Calculations on HfTi2ZrS8 [P2/m] with PBE+D3(BJ) yield a unit cell dimension a of 6.055 Å, a lattice constant b of 3.499 Å and a c-axis lattice parameter of 11.27 Å.
Calculations on BiSbTe₃ [R3m, no. 160] with PBE+D3(BJ) yield a unit cell dimension a of 4.322 Å, a c-axis lattice parameter of 29.97 Å, a mass per unit volume of 7.330 g/cm3, a mean nearest-neighbour (NN) spacing of 3.058 Å and a mean interlayer distance of 9.990 Å.
Calculations on WMoGeSi3 [Amm2] with r2SCAN yield a unit cell dimension a of 4.576 Å, a lattice constant b of 4.582 Å, a c-axis lattice parameter of 7.907 Å, a mass per unit volume of 8.747 g/cm3, a mean nearest-neighbour (NN) spacing of 2.602 Å and a shortest interatomic distance of 2.575 Å.
Calculations on Pb substituting for In (next to 2 As, 1 P and 1 Sb) in In8P3As2Sb3 [Pm] (6.25% Pb) with r2SCAN yield a unit cell dimension a of 7.651 Å, a lattice constant b of 8.814 Å, a c-axis lattice parameter of 7.601 Å, a mean dopant-site bond length (CN = 4) of 2.842 Å and a relative change in volume per atom of 1.238 %.
Calculations on PbMgSeTe [R3m, no. 160] with PBE yield a unit cell dimension a of 4.271 Å, a c-axis lattice parameter of 21.38 Å, a mass per unit volume of 6.459 g/cm3, a mean nearest-neighbour (NN) spacing of 2.952 Å and a shortest interatomic distance of 2.797 Å.
With PBEsol, we obtain for a Zn-for-Ga substitution (site 3 of 4) in ordered In₀.₂Ga₀.₈Sb [Cm, no. 8] (dopant: Zn, 12.5%) a unit cell dimension a of 14.43 Å, a lattice constant b of 4.354 Å, a c-axis lattice parameter of 10.70 Å, a mean dopant-site bond length (CN = 4) of 2.601 Å and a relative change in volume per atom of -0.963 %.
With r2SCAN+D3(BJ), we obtain for an Al-for-Mo substitution in ordered W₀.₅Mo₀.₅S₂ [Pmmn, no. 59] (dopant: Al, 25%) a unit cell dimension a of 3.205 Å, a lattice constant b of 12.23 Å, a c-axis lattice parameter of 5.541 Å, a mean dopant-site bond length (CN = 6) of 2.396 Å and a relative change in volume per atom of 0.980 %.
Calculations on a Ni-for-Au substitution in AuAg₃ [P6₃/mmc, no. 194] (1 of 6 replaced) with PBEsol yield a unit cell dimension a of 5.690 Å, a c-axis lattice parameter of 4.693 Å, a mean dopant-site bond length (CN = 12) of 2.809 Å and a relative change in volume per atom of -1.595 %.
With PBE+D3(BJ), we obtain for Fe₂PBr [P4mm, no. 99] a unit cell dimension a of 3.497 Å, a c-axis lattice parameter of 5.740 Å, a mass per unit volume of 5.267 g/cm3, a mean nearest-neighbour (NN) spacing of 2.346 Å and a mean interlayer distance of 5.740 Å.
Calculations on N substituting for O (site 2 of 3) in In2Si2O7 [C2/m] (4.76% N) with PBEsol yield a unit cell dimension a of 6.648 Å, a lattice constant b of 8.676 Å, a c-axis lattice parameter of 4.754 Å, a mean dopant-site bond length (CN = 2) of 1.676 Å and a relative change in volume per atom of 0.610 %.
With PBEsol, we obtain for an Al-for-Si substitution in YTiSi [P4/nmm, no. 129] (dopant: Al, 25%) a unit cell dimension a of 4.016 Å, a c-axis lattice parameter of 7.577 Å, a mean dopant-site bond length (CN = 9) of 2.883 Å and a relative change in volume per atom of 2.188 %.
With PBE+D3(BJ), we obtain for Br substituting for Se in NbSn3S6Se2 [P-3m1] (1 in 6) a unit cell dimension a of 3.631 Å, a c-axis lattice parameter of 23.50 Å, a mean dopant-site bond length (CN = 3) of 2.868 Å and a relative change in volume per atom of 0.758 %.
With PBEsol, we obtain for Co3Pd2 [C2/m] a unit cell dimension a of 8.176 Å, a lattice constant b of 3.655 Å, a c-axis lattice parameter of 5.739 Å, a mass per unit volume of 10.58 g/cm3, a mean nearest-neighbour (NN) spacing of 2.493 Å and a conventional unit cell angle β of 134.5 degrees.
Calculations on a Ga-for-Zn substitution in Cs₃ZnBr₅ [I4/mcm, no. 140] (1 of 4 replaced) with PBEsol yield a unit cell dimension a of 9.535 Å, a c-axis lattice parameter of 15.16 Å, a mean dopant-site bond length (CN = 4) of 2.551 Å and a relative change in volume per atom of 1.038 %.
With r2SCAN, we obtain for a Cl-for-N substitution in ordered W₀.₅Mo₀.₅N [P6₃/mmc, no. 194] (1 of 16 replaced) a unit cell dimension a of 2.865 Å, a c-axis lattice parameter of 11.65 Å, a mean dopant-site bond length (CN = 6) of 2.360 Å and a relative change in volume per atom of 3.183 %.
Calculations on MoSiC₂ [P4̄m2, no. 115] with r2SCAN yield a unit cell dimension a of 3.131 Å and a c-axis lattice parameter of 4.795 Å.
Calculations on Sn2GeSiO8 [C2/m] with LDA yield a unit cell dimension a of 8.981 Å, a lattice constant b of 5.963 Å, a c-axis lattice parameter of 4.512 Å, a mass per unit volume of 6.407 g/cm3, a mean nearest-neighbour (NN) spacing of 1.850 Å and a conventional unit cell angle β of 91.05 degrees.
Calculations on ordered W₀.₅Mo₀.₅SeTe [P6̄m2, no. 187] with rVV10 yield a unit cell dimension a of 3.468 Å and a c-axis lattice parameter of 13.74 Å.
Calculations on TiTaO₄ [I4̄m2, no. 119] with PBE yield a unit cell dimension a of 3.933 Å, a c-axis lattice parameter of 9.862 Å, a mass per unit volume of 6.374 g/cm3, a mean nearest-neighbour (NN) spacing of 2.008 Å and a shortest interatomic distance of 2.002 Å.
With PBEsol, we obtain for VNiSi [F4̄3m, no. 216] a unit cell dimension a of 5.431 Å.
Calculations on K5Ba2Sb3 [I4/mmm] with PBEsol yield a unit cell dimension a of 5.808 Å, a c-axis lattice parameter of 25.43 Å, a mass per unit volume of 3.236 g/cm3, a mean nearest-neighbour (NN) spacing of 3.576 Å and a shortest interatomic distance of 3.467 Å.
Calculations on NaLiSiH₆ [F4̄3m, no. 216] with r2SCAN yield a unit cell dimension a of 6.976 Å.
With r2SCAN, we obtain for In substituting for Sn (site 2 of 2) in SnGeSi3 [R3m] (1 in 6) a unit cell dimension a of 4.021 Å, a c-axis lattice parameter of 49.95 Å, a mean dopant-site bond length (CN = 4) of 2.548 Å and a relative change in volume per atom of -0.267 %.
Calculations on Nb2VSn [Ama2] with PBE yield a unit cell dimension a of 5.193 Å, a lattice constant b of 7.332 Å, a c-axis lattice parameter of 7.456 Å, a mass per unit volume of 8.316 g/cm3, a mean nearest-neighbour (NN) spacing of 2.647 Å and a shortest interatomic distance of 2.552 Å.
Calculations on PdNiGe2 [P21/m] with PBEsol yield a unit cell dimension a of 5.557 Å, a lattice constant b of 3.492 Å, a c-axis lattice parameter of 5.983 Å, a mass per unit volume of 8.879 g/cm3, a mean nearest-neighbour (NN) spacing of 2.388 Å and a conventional unit cell angle β of 90.32 degrees.
With PBE, we obtain for an As-for-N substitution (next to 3 Hf and 3 Zr) in ordered Hf₀.₄Zr₀.₆N [C2/m, no. 12] (1 of 15 replaced) a unit cell dimension a of 5.682 Å, a lattice constant b of 3.282 Å, a c-axis lattice parameter of 13.56 Å, a mean dopant-site bond length (CN = 6) of 2.549 Å and a relative change in volume per atom of 4.506 %.
Calculations on Mo2SeTe3 [P3m1] with rVV10 yield a unit cell dimension a of 3.537 Å and a c-axis lattice parameter of 13.95 Å.
With PBEsol, we obtain for a S-for-I substitution in a sheet of Pd₅AlI₂ (1 of 8 replaced) a unit cell dimension a of 3.997 Å, a vertical distance between the top and bottom atoms of 7.290 Å, a mean dopant-site bond length (CN = 4) of 2.345 Å and a relative change in area per atom of -1.432 %.
Calculations on bcc indium metal with PBE yield a unit cell dimension a of 3.812 Å.
With PBEsol, we obtain for CsRbLiInCl₆ [F4̄3m, no. 216] a unit cell dimension a of 10.16 Å.
With PBE, we obtain for Ga substituting for Ge in Ge [R-3m] (under +1.6% of biaxial strain in the (111) plane, 12.5% Ga) a unit cell dimension a of 4.141 Å, a c-axis lattice parameter of 9.909 Å, a mean dopant-site bond length (CN = 4) of 2.506 Å and a relative change in volume per atom of -0.194 %.
Calculations on a C-for-B substitution (7-fold site) in iron tetraboride [Pnnm, no. 58] (dopant: C, 6.25%) with r2SCAN yield a unit cell dimension a of 4.580 Å, a lattice constant b of 5.239 Å, a c-axis lattice parameter of 2.951 Å, a mean dopant-site bond length (CN = 7) of 1.892 Å and a relative change in volume per atom of -0.514 %.